{"compound": "monoclinic CsRbO2Cl", "space_group": "Cm, monoclinic", "system": "(010) facet, film 4.9 angstroms in thickness", "method": "HSE06", "remark": "doubtful: it includes the strain energy of another functional's geometry", "surface energy [J/m^2]": 0.16}
{"compound": "Ru3GeSi2", "space_group": "P4/mmm", "system": "(110) surface, 8.3 Å film", "method": "PBEsol", "surface energy [J/m^2]": 1.79}
{"compound": "tetragonal beryllium cadmium telluride BeCd3Te4", "space_group": "I-42m, tetragonal", "system": "(100) facet, film 9.4 angstroms in thickness", "method": "r2SCAN", "surface energy [J/m^2]": 0.75}
{"compound": "LaPdAuAg", "space_group": "R3m", "system": "(11-20) surface, 4.6 Å film", "method": "PET-OMat-S (machine-learned potential)", "surface energy [J/m^2]": 0.85}
{"compound": "tetragonal Ag3In intermetallic", "space_group": "I4/mmm, tetragonal", "system": "(100) facet, film 6.2 angstroms in thickness", "method": "LDA", "remark": "doubtful: it includes the strain energy of another functional's geometry", "surface energy [J/m^2]": 1.16}
{"compound": "monoclinic Pb6S2SeTe3", "space_group": "C2/m, monoclinic", "system": "(010) facet, film 6.6 angstroms in thickness", "method": "r2SCAN+rVV10", "surface energy [J/m^2]": 0.67}
{"compound": "delafossite silver aluminium oxide", "space_group": "R-3m, rhombohedral", "system": "(10-10) facet, film 6.7 angstroms in thickness", "method": "PET-MAD-S 1.6 (machine-learned potential)", "surface energy [J/m^2]": 2.64}
{"compound": "TaAu5", "space_group": "C2/m", "system": "(100) surface, 11.9 Å film", "method": "LDA", "remark": "doubtful: it includes the strain energy of another functional's geometry", "surface energy [J/m^2]": 1.47}
{"compound": "orthorhombic cadmium zinc sulfide CdZnS2", "space_group": "Pmn2_1, orthorhombic", "system": "(110) facet, film 13.7 angstroms in thickness", "method": "r2SCAN+rVV10+SOC", "remark": "doubtful: it includes the strain energy of another functional's geometry", "surface energy [J/m^2]": 0.53}
{"compound": "tetragonal CaRhGa3 intermetallic", "space_group": "I4mm, tetragonal", "system": "(100) facet, film 12.6 angstroms in thickness", "method": "r2SCAN", "remark": "doubtful: the cell's symmetry or starting geometry may have kept it from a lower structure", "surface energy [J/m^2]": 1.08}
{"compound": "rhombohedral BaSrIrGa intermetallic", "space_group": "R3m, rhombohedral", "system": "(11-20) facet, film 4.3 angstroms in thickness", "method": "r2SCAN+SOC", "remark": "doubtful: it includes the strain energy of another functional's geometry", "surface energy [J/m^2]": 0.54}
{"compound": "hexagonal Zr4C2SbS", "space_group": "P-6m2, hexagonal", "system": "(11-20) facet, film 8.5 angstroms in thickness", "method": "PBEsol", "surface energy [J/m^2]": 2.15}
{"compound": "tetragonal U2W intermetallic", "space_group": "I4/mmm, tetragonal", "system": "(100) facet, film 5.1 angstroms in thickness", "method": "PBEsol+D3(BJ)", "surface energy [J/m^2]": 3.72}
{"compound": "orthorhombic Fe3Co2Pt4Ni intermetallic", "space_group": "Pmm2, orthorhombic", "system": "(110) facet, film 8.6 angstroms in thickness", "method": "HSE06", "remark": "doubtful: it includes the strain energy of another functional's geometry", "surface energy [J/m^2]": 1.74}
{"compound": "Pd8CuSi2", "space_group": "Immm", "system": "(001) surface, 11.4 Å film", "method": "r2SCAN", "surface energy [J/m^2]": 1.52}
{"compound": "tetragonal MgPd5Ag4 intermetallic", "space_group": "P4/mmm, tetragonal", "system": "(101) facet, film 6.2 angstroms in thickness", "method": "r2SCAN", "surface energy [J/m^2]": 1.49}
{"compound": "monoclinic magnesium hafnium titanium nitride Mg3HfTi2N6", "space_group": "C2/m, monoclinic", "system": "(010) facet, film 4.6 angstroms in thickness", "method": "r2SCAN", "surface energy [J/m^2]": 3.05}
{"compound": "tetragonal Co2CuAl4 intermetallic", "space_group": "I4/mmm, tetragonal", "system": "(101) facet, film 11.0 angstroms in thickness", "method": "EAM (force field)", "surface energy [J/m^2]": 1.40}
{"compound": "orthorhombic La5PAs4", "space_group": "Immm, orthorhombic", "system": "(010) facet, film 12.2 angstroms in thickness", "method": "r2SCAN+D3(BJ)-ATM", "surface energy [J/m^2]": 0.76}
{"compound": "rhombohedral magnesium lutetium aluminum oxide MgLuAlO4", "space_group": "R3m, rhombohedral", "system": "(11-20) facet, film 8.4 angstroms in thickness", "method": "r2SCAN+D3(BJ)", "surface energy [J/m^2]": 1.50}
{"compound": "orthorhombic thallium copper zirconium selenide TlCuZrSe3", "space_group": "Cmcm, orthorhombic", "system": "(110) facet, film 11.0 angstroms in thickness", "method": "r2SCAN+rVV10+SOC", "remark": "doubtful: it includes the strain energy of another functional's geometry", "surface energy [J/m^2]": 0.62}
{"compound": "rock salt silver monochloride", "space_group": "Fm-3m, cubic", "system": "(001) facet, film 16.3 angstroms in thickness", "method": "r2SCAN", "surface energy [J/m^2]": 0.23}
{"compound": "Ti3Cu2O", "space_group": "P4132", "system": "(001) surface, 10.0 Å film", "method": "vdW-DF-cx", "remark": "doubtful: it includes the strain energy of another functional's geometry", "surface energy [J/m^2]": 2.60}
{"compound": "PdNi3GeSi", "space_group": "P3m1", "system": "(11-20) surface, 7.9 Å film", "method": "r2SCAN", "surface energy [J/m^2]": 1.51}
{"compound": "rhombohedral MgY2GeO6", "space_group": "R-3, rhombohedral", "system": "(11-20) facet, film 10.8 angstroms in thickness", "method": "r2SCAN+rVV10", "surface energy [J/m^2]": 1.50}
{"compound": "hexagonal CaHSBr", "space_group": "P6_3mc, hexagonal", "system": "(11-20) facet, film 4.3 angstroms in thickness", "method": "r2SCAN+SOC", "remark": "doubtful: it includes the strain energy of another functional's geometry", "surface energy [J/m^2]": 0.28}
{"compound": "V8Al", "space_group": "I4/mmm", "system": "(110) surface, 18.9 Å film", "method": "OFR2", "remark": "doubtful: it includes the strain energy of another functional's geometry", "surface energy [J/m^2]": 2.93}
{"compound": "rhombohedral BaIrRhCu intermetallic", "space_group": "R3m, rhombohedral", "system": "(11-20) facet, film 6.5 angstroms in thickness", "method": "PET-OMat-S (machine-learned potential)", "surface energy [J/m^2]": 1.22}
{"compound": "monoclinic strontium calcium sulfide SrCa5S6", "space_group": "C2/m, monoclinic", "system": "(010) facet, film 6.0 angstroms in thickness", "method": "r2SCAN+D3(BJ)-ATM", "surface energy [J/m^2]": 1.25}
{"compound": "orthorhombic Hg3STe2", "space_group": "Cmc2_1, orthorhombic", "system": "(100) facet, film 6.7 angstroms in thickness", "method": "r2SCAN", "surface energy [J/m^2]": 0.14}
{"compound": "hexagonal Pd3In intermetallic", "space_group": "P6_3/mmc, hexagonal", "system": "(0001) facet, film 6.8 angstroms in thickness", "method": "HSE06", "remark": "doubtful: it includes the strain energy of another functional's geometry", "surface energy [J/m^2]": 1.22}
{"compound": "orthorhombic BaIrIn2 intermetallic", "space_group": "Cmcm, orthorhombic", "system": "(110) facet, film 8.2 angstroms in thickness", "method": "r2SCAN+D3(BJ)-ATM", "surface energy [J/m^2]": 1.06}